Computed values

Cu2CdGeO4 in P-3m1, on the lattice of Cu2PbGeO4 by PBE -> total magnetic moment per atom 0.09 μB/atom